{"compound": "HfPdCuIn", "space_group": "F-43m", "system": "Mn substituting for Pd, 1 in 8", "method": "DFT (PBEsol)", "substitution energy [eV]": 1.84}